According to transition-state theory on rev-vdW-DF2//r2SCAN+rVV10 (no better than guessing on published processes), the initial uptake of bis(ethylcyclopentadienyl)ruthenium with no inhibitor on bare NiAl(110) versus methylated amorphous SiO2 (a model of SiOCH), with 2.8 Si-CH3 and 1.4 OH per nm² (precursor partial pressure 10 Pa) (remark: this method missed its lab check on sticking probabilities; first steps on ideal surfaces, not a film's selectivity; one patch of a glass that a learned potential made; the limits are for a further step that takes 1 s or no time; the slab may have a lower form; this approach missed its lab check on selectivity; uptake on NiAl(110) may be too high; uptake on SiOCH may be too high) has a lower bound on log10 of the NiAl(110):SiOCH uptake-rate ratio at 150 °C of 15.3 and an upper limit of the common logarithm of the ratio of the uptake rate on the (110) surface of NiAl to that on SiOCH at 150 °C of 18.3.